First-principles data

crystal, symmetry, system, method, remark, result
monoclinic HfO2(-111) hydroxylated to 2.3 bridged and 2.3 terminal OH groups/nm², -, "surface O atom (bonded to 2 H and Hf; donating an H bond to Cl; 0.1 Å above the adsorbate-free surface's top heavy atom) beside reacted GeCl4 (split into Cl3Ge (on Hf and O) and Cl (on Hf)), coverage 0.76 per nm²", r2SCAN on r2SCAN+rVV10 geometries, other products may be lower, ground-state partial charge on O from Bader analysis -1.33 e; Bader charge of O with the core hole (hole charge included) -0.84 e
monoclinic ZrO2, P21/c, "Al on Zr's site next to Ca on Zr's site, charge -3, atom: O with 1 Al at 1.83 Å, 1 Zr at 2.02 Å and 1 Ca at 2.33 Å, 1.8 Å from the defect", r²SCAN, -, ground-state q_Bader(O) -1.44 e; Bader charge difference Δq of O (defective minus pristine crystal) -0.14 e